Calculated properties

* Si(111) with each topmost Si atom capped by a single H, band of the Si-H stretch of SiH bonded to three Si (the lower in wavenumber of 2 such; one mode per cell) at the reacting site after the step Si-H* + SiMe3(NMe2) → Si-SiMe3* + HNMe2, computational cell 1.2 nm² in area: PBEsol (remark: the product may have lower forms) harmonic frequency ω 2070 cm-1
* amorphous SiO2 with a surface OH density of 4.1 nm⁻², band of the Si-O stretch of OH bonded to Si (mixed with the bend of OH bonded to Si; the higher in wavenumber of 2 such; one mode per cell) at the reacting site before the step O-H* + O-SiH3* → (O)2SiH2* + H2 (earlier: SiH3(NiPr2) binds at O-H and loses NiPr2 as HNiPr2), computational cell 1.5 nm² in area: rev-vdW-DF2 (remark: such values missed their lab check in r2SCAN+rVV10; one small patch, and a learned potential made the glass) harmonic frequency ω 966 cm-1